Task: estimate the ωB97M-V/SMD//B3LYP-D4 result for the fourth intermediate in the aqueous cleavage of the Ge-N bond of GeF3-NHGe(OH)3 (a cluster model of the oxidised surface of a nitride of Ge) by OH⁻ (3 further explicit waters, etchant at 1 mol/L, associative path; at this point: adduct).
Answer: WBI of the Ge–N bond to the leaving group 0.41, IAO atomic charge at the Ge centre 1.78 e and IAO charge on the leaving N -0.89 e

Task: estimate the ωB97M-V/SMD//B3LYP-D4 result for the second transition state in the aqueous cleavage of the Ge-N bond of GeF3-NHGe(OH)3 (a cluster model of the oxidised surface of a nitride of Ge) by OH⁻ (3 further explicit waters, etchant at 1 mol/L, associative path; at this point: 2 H transfers).
Answer: WBI of the Ge–N bond to the leaving group 0.84, IAO atomic charge at the Ge centre 1.82 e and IAO charge on the leaving N -1.10 e